Relaxed structures from a DFT study of the reaction cyclo[C(CHCH2)CHCHCHCH]* → cyclo[C(CCH2)CHCHCHCH]* + H* on Ru/Si-terminated CsCl-type RuSi(110) precovered with 14.4 Si per nm²

They can include metastable forms and reference structures, such as a clean host or a free molecule. Learned potentials proposed many of the starting structures, and made any amorphous part.

A slab (Ru32Si46), relaxed in rev-vdW-DF2 with the first 32 atoms held:
78
Lattice="10.1525 0 0 -3.3842 9.5719 0 0 0 27.5" pbc="T T F"
Ru 0.846 1.196 6
Si 3.384 1.196 6
Ru 5.922 1.196 6
Si 8.46 1.196 6
Si 0 3.59 6
Ru 2.538 3.59 6
Si 5.076 3.59 6
Ru 7.614 3.59 6
Ru -0.846 5.982 6
Si 1.692 5.982 6
Ru 4.23 5.982 6
Si 6.768 5.982 6
Si -1.692 8.375 6
Ru 0.846 8.375 6
Si 3.384 8.375 6
Ru 5.922 8.375 6
Si 0 0 8.072
Ru 2.538 0 8.072
Si 5.076 0 8.072
Ru 7.614 0 8.072
Ru -0.846 2.393 8.072
Si 1.692 2.393 8.072
Ru 4.23 2.393 8.072
Si 6.768 2.393 8.072
Si -1.692 4.786 8.072
Ru 0.846 4.786 8.072
Si 3.384 4.786 8.072
Ru 5.922 4.786 8.072
Ru -2.538 7.179 8.072
Si 0 7.179 8.072
Ru 2.538 7.179 8.072
Si 5.076 7.179 8.072
Ru 0.85 1.196 10.149
Si 3.383 1.205 10.127
Ru 5.896 1.208 10.128
Si 5.075 3.598 10.123
Ru 7.609 3.589 10.114
Si 6.785 5.999 10.139
Si -1.68 8.369 10.149
Ru 0.839 8.368 10.123
Si 3.39 8.357 10.138
Ru 5.934 8.374 10.146
Si 8.464 1.182 10.154
Si -0.001 3.563 10.177
Ru 2.547 3.593 10.17
Ru -0.852 5.979 10.155
Si 1.696 5.971 10.187
Ru 4.245 5.984 10.152
Si 6.751 2.426 12.085
Si 1.652 9.553 12.109
Ru 2.536 0.046 12.194
Ru 9.205 2.349 12.198
Si 1.72 2.358 12.203
Si -1.664 4.745 12.182
Ru 0.782 4.746 12.233
Si 3.437 4.797 12.217
Ru 5.946 4.835 12.197
Si 0.057 7.121 12.241
Ru 2.491 7.205 12.188
Ru 4.194 9.535 12.157
Si -3.38 9.559 12.246
Ru 4.26 2.425 12.276
Ru -2.514 7.227 12.257
Si 5.122 7.188 12.258
Si 3.837 0.748 14.262
Si 7.484 1.582 14.266
Si 5.765 3.407 14.287
Si 7.253 5.446 14.265
Si 2.335 5.676 14.266
Si -0.931 8.163 14.276
Si 2.708 9.196 14.299
Si 0.759 2.926 14.366
Si 9.713 0.911 14.488
Si 3.326 3.188 14.521
Si -0.476 4.936 14.454
Si 4.079 7.287 14.467
Si 6.831 7.851 14.564
Si 0.5 6.728 15.655
